formula, symmetry, method, RPA exfoliation energy [meV Å⁻²]
AlCl₃, C2/m, "the RPA on parting layers (on PBEsol's orbitals, with r2SCAN+rVV10's spacing and relaxation)", 9.4
LiTlHPO₃, C2, "the RPA on parting layers (on PBEsol's orbitals, with r2SCAN+rVV10's spacing and relaxation)", 10.5
PbFCl-type PbIF, -, "the RPA on parting layers (on PBEsol's orbitals, with r2SCAN+rVV10's spacing and relaxation)", 13.0
AsSe2, C2, "the RPA on parting layers (on PBEsol's orbitals, with r2SCAN+D4's spacing and relaxation)", 16.8
Au₂SnF₈, P1̄, "the RPA on parting layers (on PBEsol's orbitals, with r2SCAN+rVV10's spacing and relaxation)", 14.0
Tl₂SbAsO₆, R3, "the RPA on parting layers (on PBEsol's orbitals, with r2SCAN+rVV10's spacing and relaxation)", 8.0
LiYI4, P2/m, "the RPA on parting layers (on PBEsol's orbitals, with r2SCAN+D4's spacing and relaxation)", 8.7
Mg₂Al₂S₅, P3̄m1, "the RPA on parting layers (on PBEsol's orbitals, with r2SCAN+rVV10's spacing and relaxation)", 11.3
SrBi₂O₄, C2/m, "the RPA on parting layers (on PBEsol's orbitals, with r2SCAN+rVV10's spacing and relaxation)", 16.7
ZnN₂H₄Te, P2₁, "the RPA on parting layers (on PBEsol's orbitals, with r2SCAN+D4's spacing and relaxation)", 18.9
Bi₂SeS₂, R3m, "the RPA on parting layers (on PBEsol's orbitals, with r2SCAN+D4's spacing and relaxation)", 17.6
Hg(NO₃)I, Pnma, "the RPA on parting layers (on PBEsol's orbitals, with r2SCAN+D4's spacing and relaxation)", 11.2
hexagonal GeSb₂Te₄, R3̄m, "the RPA on parting layers (on PBEsol's orbitals, with r2SCAN+D4's spacing and relaxation)", 17.8
ErBiCl₆, C2, "the RPA on parting layers (on PBEsol's orbitals, with r2SCAN+rVV10's spacing and relaxation)", 8.8
Zr(HPO₃)₂, P3̄m1, "the RPA on parting layers (on PBEsol's orbitals, with r2SCAN+D4's spacing and relaxation)", 11.3
BiICl₂, C2/m, "the RPA on parting layers (on PBEsol's orbitals, with r2SCAN+rVV10's spacing and relaxation)", 10.2
FeOCl-type TiNBr, -, "the RPA on parting layers (on PBEsol's orbitals, with r2SCAN+rVV10's spacing and relaxation)", 13.7
ZnZrCl₆, P3̄1c, "the RPA on parting layers (on PBEsol's orbitals, with r2SCAN+rVV10's spacing and relaxation)", 10.2
AgScP2Se6, P-31c, "the RPA on parting layers (on PBEsol's orbitals, with r2SCAN+D4's spacing and relaxation)", 15.0
SnH3CPO3, P21/c, "the RPA on parting layers (on PBEsol's orbitals, with r2SCAN+rVV10's spacing and relaxation)", 8.4
Mg(IO3)2, P3, "the RPA on parting layers (on PBEsol's orbitals, with r2SCAN+rVV10's spacing and relaxation)", 54.5
Ca(SH)I, P6₃mc, "the RPA on parting layers (on PBEsol's orbitals, with r2SCAN+rVV10's spacing and relaxation)", 14.1
orthorhombic GeS, Pnma, "the RPA on parting layers (on PBEsol's orbitals, with optB86b-vdW's spacing and relaxation)", 30.4
Sr(PF6)2, P-4m2, "the RPA on parting layers (on PBEsol's orbitals, with r2SCAN+rVV10's spacing and relaxation)", 5.1
MoSeS, Pnma, "the RPA on parting layers (on PBEsol's orbitals, with r2SCAN+D4's spacing and relaxation)", 20.9
Pb₂CdBr₆, P3̄1m, "the RPA on parting layers (on PBEsol's orbitals, with r2SCAN+rVV10's spacing and relaxation)", 10.6
AgAuCl₄, C2/c, "the RPA on parting layers (on PBEsol's orbitals, with r2SCAN+D4's spacing and relaxation)", 12.1
GaTeBr, Pnnm, "the RPA on parting layers (on PBEsol's orbitals, with r2SCAN+rVV10's spacing and relaxation)", 12.5
PbLaO₂Cl, I4mm, "the RPA on parting layers (on PBEsol's orbitals, with r2SCAN+rVV10's spacing and relaxation)", 24.7
CdZrBr6, P-31c, "the RPA on parting layers (on PBEsol's orbitals, with r2SCAN+rVV10's spacing and relaxation)", 10.6
CrSiS₃, R3̄, "the RPA on parting layers (on PBEsol's orbitals, with r2SCAN+rVV10's spacing and relaxation)", 17.5
BiBr₂F, Immm, "the RPA on parting layers (on PBEsol's orbitals, with r2SCAN+D4's spacing and relaxation)", 11.2